DFT results

Task: estimate the HSE06 hybrid DFT result for the near-interfacial Ti_Si defect with H incorporated in Si4O5N2-on-Si(001) (z = 3.1 Å into Si, with z = 0 at interface 1) (remark: one site in one model; the passivant doesn't stay bonded at the defect; includes a wider rearrangement of the stack; not checked against measurements).
Answer: transition level above valence band of Si (+1/0) 0.14 eV

Task: estimate the HSE06 hybrid DFT result for interstitial H near the interface of Si3N4 on Si(111) (3.1 Å into the amorphous Si3N4 from interface 2, bonded to 2 Si at charge +1, bonded to 1 Si at charge -1) (remark: one site in one model; one charge is only metastable; includes a wider rearrangement of the stack; the H stays a proton, with its electrons on the stack's own atoms; not converged with the cell's size; this method missed its lab check).
Answer: transition level above valence band of Si (+1/0) 1.74 eV, transition level below conduction band of Si (+1/0) -0.61 eV, transition level above valence band of amorphous Si3N4 (+1/0) 3.07 eV and transition level below conduction band of amorphous Si3N4 (+1/0) 1.38 eV

Task: estimate the HISS result for N on Si's site near the interface of SiO2 on Si(001) (model 2) (z = 0.8 Å into amorphous SiO2, with z = 0 at interface 1) (remark: one site in one model; a metastable level in HSE06; includes a wider rearrangement of the stack; the same calculation in HSE06 missed its lab check).
Answer: transition level above valence band of Si (0/-1) 0.24 eV

Task: estimate the HSE06 hybrid DFT result for a Si vacancy near the interface of HfO2/SiO2 on (110)-oriented Si (0.8 Å into the Si from interface 1, the upper (110) face of Si against SiO2, at a site bonded to 1 O + 3 Si) (remark: one site in one model; one charge is only metastable; includes a wider rearrangement of the stack; the carrier is trapped on other atoms nearby; this method missed its lab check).
Answer: transition level above valence band of Si (0/-1) 1.32 eV, transition level below conduction band of Si (0/-1) -0.19 eV, transition level above valence band of amorphous SiO2 (0/-1) 4.85 eV, transition level below conduction band of amorphous SiO2 (0/-1) 2.62 eV, transition level above valence band of amorphous HfO2 (0/-1) 4.17 eV and transition level below conduction band of amorphous HfO2 (0/-1) 1.38 eV

Q: What does HSE06 hybrid DFT give for interstitial O near the Si2N2O/Si(001) interface (depth of 4.4 Å in amorphous Si2N2O from interface 1, 2 Si neighbor(s) in charge state 0, 3 Si neighbor(s) in charge state -2) (remark: one site in one model; one charge is only metastable; includes a wider rearrangement of the stack; not converged with the cell's size; this method missed its lab check)?
A: The transition level above valence band of Si (0/-2) is 1.51 eV, the transition level below conduction band of Si (0/-2) is -0.39 eV, the transition level above valence band of amorphous Si2N2O (0/-2) is 3.17 eV and the transition level below conduction band of amorphous Si2N2O (0/-2) is 1.84 eV.